Simulation summary

Hf3Si (Pm-3m, No. 221), (111) surface plane, 9.7-Å-thick slab by GAM (remark: doubtful: it includes the strain energy of another functional's geometry) → E_surf 2.03 J/m^2